Computed values

Crystal, Symmetry, System, Method, Remark, Formation energy [eV]
Mo3TaSe6Te2, "P1, #1", "neutral interstitial molybdenum, 24-atom cell, chemical potentials of the pure elements", SG4, doubtful: it includes the strain energy of another functional's geometry, 1.33